Calculations on W2Ru3Ag3 in Amm2 (using the W2Ru3Ir3 cell parameters) with DFT-PBEsol yield a density of electronic states g(E) within roughly 0.2 eV on either side of the Fermi level of 0.619 states/eV per atom. With PBEsol+SOC, we obtain for VAlO3 in R-3 a density of electronic states g(E) within roughly 0.2 eV on either side of the Fermi level of 0.577 states/eV per atom, a highest spin magnetic moment among all atomic sites of 1.801 μ_B and a largest absolute orbital contribution to an atom's magnetic moment of 0.047 μ_B. With vdW-DF3-opt2, we obtain for Zr2InN MAX phase (-1% biaxial strain parallel to (11-20)) a density of electronic states g(E) within roughly 0.2 eV on either side of the Fermi level of 0.415 states/eV per atom. With r²SCAN+SOC, we obtain for TiMo2Si2C5 in R3m a density of electronic states g(E) within roughly 0.2 eV on either side of the Fermi level of 0.401 states/eV per atom.